First-principles data

Formula	System	Method	Computed bandgap [eV]
BCInO	atomically thin sheet	PBEsol	0.74